{"formula": "W (1 1 1) surface", "case": "film thickness 3.6 Å", "xc": "PBEsol", "density of states within about 0.2 eV of the Fermi energy [states/eV per atom]": 1.757}
{"formula": "K2Au3", "sg": "Immm", "xc": "PBEsol", "density of states within about 0.2 eV of the Fermi energy [states/eV per atom]": 0.209}
{"formula": "FeB-type TiSi (1 0 0) surface", "case": "film thickness 16.3 Å", "xc": "PBEsol", "density of states within about 0.2 eV of the Fermi energy [states/eV per atom]": 0.524}
{"formula": "CoAgAl2 (1 1 0) surface", "sg": "P4/mmm", "case": "film thickness 4.0 Å", "xc": "PBEsol", "density of states within about 0.2 eV of the Fermi energy [states/eV per atom]": 0.681, "largest local magnetic moment (spin contribution) [μB]": 0.513}
{"formula": "CoNiSi2 (0 1 0) surface", "sg": "Pmn21", "case": "film thickness 5.2 Å", "xc": "LDA", "density of states within about 0.2 eV of the Fermi energy [states/eV per atom]": 0.968}
{"formula": "LiAlPI", "sg": "R3m", "xc": "r2SCAN", "remark": "doubtful", "density of states within about 0.2 eV of the Fermi energy [states/eV per atom]": 0.060}
{"formula": "MnP-type PdSi (0 0 1) surface", "case": "film thickness 15.4 Å", "xc": "PBEsol", "density of states within about 0.2 eV of the Fermi energy [states/eV per atom]": 0.385}
{"formula": "GeSb2Te4 (10-11) surface", "sg": "R-3m", "case": "film thickness 11.3 Å", "xc": "r2SCAN", "remark": "doubtful", "density of states within about 0.2 eV of the Fermi energy [states/eV per atom]": 0.298}
{"formula": "pyrite-type CoTe2 (1 1 0) surface", "case": "film thickness 4.4 Å", "xc": "PBE", "density of states within about 0.2 eV of the Fermi energy [states/eV per atom]": 0.920}
{"formula": "NiAs-type PtSb", "sg": "P63/mmc", "xc": "WC", "density of states within about 0.2 eV of the Fermi energy [states/eV per atom]": 0.491}
{"formula": "TiTaGe2Si2 (1 1 0) surface", "sg": "F222", "case": "film thickness 4.2 Å", "xc": "r2SCAN", "density of states within about 0.2 eV of the Fermi energy [states/eV per atom]": 0.489}
{"formula": "Ta4WC5 (0 1 0) surface", "sg": "Immm", "case": "film thickness 4.4 Å", "xc": "PBEsol", "density of states within about 0.2 eV of the Fermi energy [states/eV per atom]": 0.416}
{"formula": "TaNbTc2", "case": "(110)-oriented film, ~9 Å thick, outermost Ta replaced by Ti", "xc": "rev-vdW-DF2", "density of states within about 0.2 eV of the Fermi energy [states/eV per atom]": 0.861}
{"formula": "LiRuGa2", "case": "(110)-oriented film, thickness: approx. 11 Å", "xc": "SCAN", "density of states within about 0.2 eV of the Fermi energy [states/eV per atom]": 0.435}
{"formula": "Pt2Si (0 1 0) surface", "sg": "Pnma", "case": "film thickness 7.3 Å", "xc": "PBE", "remark": "doubtful", "density of states within about 0.2 eV of the Fermi energy [states/eV per atom]": 0.316}
{"formula": "WCoAl", "sg": "P3112", "case": "(0001) surface, 4.3 Å film", "xc": "PBEsol", "density of states within about 0.2 eV of the Fermi energy [states/eV per atom]": 0.716}
{"formula": "CdI2-type CoO2", "case": "atomically thin sheet, 3-layer stack", "xc": "optB88-vdW", "density of states within about 0.2 eV of the Fermi energy [states/eV per atom]": 0.837, "spin polarisation in the vicinity of the Fermi level [%]": -62.50, "largest local magnetic moment (spin contribution) [μB]": 0.695}
{"formula": "In3NAs2", "sg": "P3m1", "xc": "r²SCAN+D3(BJ)", "density of states within about 0.2 eV of the Fermi energy [states/eV per atom]": 0.112}
{"formula": "AgCuS2 (0 1 0) surface", "sg": "P21/c", "case": "film thickness 7.2 Å", "xc": "PBE+D3(BJ)", "density of states within about 0.2 eV of the Fermi energy [states/eV per atom]": 0.572}
{"formula": "ZrPtGe2", "sg": "Pmn21", "case": "(100) surface, 8.2 Å film", "xc": "r2SCAN", "density of states within about 0.2 eV of the Fermi energy [states/eV per atom]": 0.475}
{"formula": "NbSiC2 (11-20) surface", "sg": "R3m", "case": "film thickness 8.0 Å", "xc": "PBEsol", "density of states within about 0.2 eV of the Fermi energy [states/eV per atom]": 0.292}
{"formula": "CsZrBr3 (10-10) surface", "sg": "P63/mmc", "case": "film thickness 6.9 Å", "xc": "PBEsol", "density of states within about 0.2 eV of the Fermi energy [states/eV per atom]": 0.502}
{"formula": "HfZrN2 (1 1 0) surface", "sg": "P4/mmm", "case": "film thickness 11.3 Å", "xc": "PBE", "density of states within about 0.2 eV of the Fermi energy [states/eV per atom]": 0.309}
{"formula": "Ta2AsP (0 1 0) surface", "sg": "Imm2", "case": "film thickness 6.8 Å", "xc": "PBE", "density of states within about 0.2 eV of the Fermi energy [states/eV per atom]": 0.501}